Computed values

Si–O bond cleavage by H3PO4 in the low-k organosilicate cluster model Si(CH3)2(OH)-OH in aqueous solution, 3 additional explicit water molecules, 1 M etchant, direct pathway without adduct formation | PBE0-D3(BJ)/SMD//B3LYP-D4 (remark: this method missed its lab check; the change with temperature is unreliable) | log10 of the Eyring rate per bond in s⁻¹ (80 °C, 1 mol/L of etchant) -2.1 | log10 of the Eyring rate per bond in s⁻¹ (160 °C, 1 mol/L of etchant) -1.2